DFT results

We ran MACE-MPA-0 (machine-learned potential) on ordered Hf0.5Zr0.5Ag in P4mm (remark: doubtful: it relaxed to a cell whose proportions differ from the given one's by over 8%) and found that its single-crystal elastic constant C44 is 76.06 GPa, its ν_VRH is 0.332, its speed of sound (longitudinal, polycrystalline) is 3.894 km/s, its speed of sound (shear waves, polycrystal) is 1.952 km/s and its Debye temperature derived from elastic moduli is 240.9 K.
When MgZrAg in P4/nmm is calculated with PET-OMat-S (machine-learned potential), the single-crystal elastic constant C44 is 46.13 GPa, the ν_VRH is 0.284, the speed of sound (longitudinal, polycrystalline) is 4.258 km/s, the speed of sound (shear waves, polycrystal) is 2.339 km/s and the Debye temperature derived from elastic moduli is 282.5 K.
When Br1 Mg2 N1 in R-3m is calculated with PET-OMat-S+D3(BJ) (machine-learned potential), the single-crystal elastic constant C44 is 33.31 GPa, the ν_VRH is 0.223, the speed of sound (longitudinal, polycrystalline) is 6.337 km/s, the speed of sound (shear waves, polycrystal) is 3.783 km/s and the Debye temperature derived from elastic moduli is 506.1 K.
When Ga2AlBAs4 in I-42m is calculated with GFN1-xTB (tight binding), the single-crystal elastic constant C44 is 49.85 GPa, the ν_VRH is 0.279, the calculated Vickers hardness (empirical relation) is 5.857 GPa, the speed of sound (longitudinal, polycrystalline) is 5.086 km/s, the speed of sound (shear waves, polycrystal) is 2.816 km/s and the Debye temperature derived from elastic moduli is 342.7 K.
We ran MACE-MPA-0 (machine-learned potential) on Al1 Ni2 Zr1 in P63/mmc and found that its single-crystal elastic constant C44 is 65.18 GPa, its ν_VRH is 0.298, its speed of sound (longitudinal, polycrystalline) is 6.058 km/s, its speed of sound (shear waves, polycrystal) is 3.248 km/s and its Debye temperature derived from elastic moduli is 440.8 K. As measured, Al1 Ni2 Zr1 (Heusler, Fm-3m) has a Debye temperature of 276 K.
When C2 Si1 Zr1 in R3m is calculated with SevenNet-0 (machine-learned potential) (remark: doubtful: the cell is unstable against strain in DFT), the single-crystal elastic constant C44 is 35.33 GPa, the ν_VRH is 0.356, the speed of sound (longitudinal, polycrystalline) is 7.486 km/s, the speed of sound (shear waves, polycrystal) is 3.536 km/s and the Debye temperature derived from elastic moduli is 499.4 K.
When Ta3TiMo2 in P4/mmm is calculated with MACE-MPA-0 (machine-learned potential), the single-crystal elastic constant C44 is 45.42 GPa, the ν_VRH is 0.363, the speed of sound (longitudinal, polycrystalline) is 4.720 km/s, the speed of sound (shear waves, polycrystal) is 2.189 km/s and the Debye temperature derived from elastic moduli is 284.4 K.
When K2 Li1 Nb1 O4 in I-4 is calculated with MACE-MPA-0 (machine-learned potential) (remark: doubtful: it relaxed to a cell whose proportions differ from the given one's by over 8%), the single-crystal elastic constant C44 is 22.17 GPa, the ν_VRH is 0.350, the speed of sound (longitudinal, polycrystalline) is 4.479 km/s, the speed of sound (shear waves, polycrystal) is 2.149 km/s and the Debye temperature derived from elastic moduli is 276.6 K.
When Cu1 Fr1 Na1 Po2 in I-4m2 is calculated with PET-MAD-S 1.6 (machine-learned potential) (remark: doubtful: it relaxed to a cell whose proportions differ from the given one's by over 8%), the single-crystal elastic constant C44 is 6.16 GPa, the ν_VRH is 0.379, the speed of sound (longitudinal, polycrystalline) is 2.116 km/s, the speed of sound (shear waves, polycrystal) is 0.935 km/s and the Debye temperature derived from elastic moduli is 96.07 K.
We ran PET-OMat-S (machine-learned potential) on Ge7 Pb1 Sn4 in P3m1 and found that its single-crystal elastic constant C44 is 21.92 GPa, its ν_VRH is 0.260, its speed of sound (longitudinal, polycrystalline) is 3.708 km/s, its speed of sound (shear waves, polycrystal) is 2.112 km/s and its Debye temperature derived from elastic moduli is 225.8 K.
When Ca1 Mg1 S2 in P4/mmm is calculated with PET-OMAD-S (machine-learned potential), the single-crystal elastic constant C44 is 37.18 GPa, the ν_VRH is 0.229, the speed of sound (longitudinal, polycrystalline) is 6.874 km/s, the speed of sound (shear waves, polycrystal) is 4.077 km/s and the Debye temperature derived from elastic moduli is 494.6 K.
When Ca2CdNSb in P4/mmm is calculated with PET-MAD-S 1.6 (machine-learned potential), the single-crystal elastic constant C44 is 50.98 GPa, the ν_VRH is 0.222, the speed of sound (longitudinal, polycrystalline) is 4.916 km/s, the speed of sound (shear waves, polycrystal) is 2.939 km/s and the Debye temperature derived from elastic moduli is 348.5 K.
When Be4 Hg1 S5 in R3m is calculated with PET-MAD-S 1.6 (machine-learned potential), the single-crystal elastic constant C44 is 44.71 GPa, the ν_VRH is 0.251, the speed of sound (longitudinal, polycrystalline) is 6.066 km/s, the speed of sound (shear waves, polycrystal) is 3.497 km/s and the Debye temperature derived from elastic moduli is 455.6 K.
When Fe1 Ru1 Sc1 Zr1 in F-43m is calculated with hybrid DFT (HSE06), the single-crystal elastic constant C44 is 78.29 GPa, the ν_VRH is 0.261, the speed of sound (longitudinal, polycrystalline) is 6.122 km/s, the speed of sound (shear waves, polycrystal) is 3.484 km/s and the Debye temperature derived from elastic moduli is 457.2 K.
We ran SevenNet-l3i5+D3(BJ) (machine-learned potential) on TiP2O6F2 in P-3 and found that its single-crystal elastic constant C44 is 18.42 GPa and its ν_VRH is 0.143.
We ran PET-OMat-S (machine-learned potential) on P2 Re1 V1 in P-3m1 and found that its single-crystal elastic constant C44 is 224.0 GPa, its ν_VRH is 0.233, its speed of sound (longitudinal, polycrystalline) is 5.972 km/s, its speed of sound (shear waves, polycrystal) is 3.524 km/s and its Debye temperature derived from elastic moduli is 485.6 K.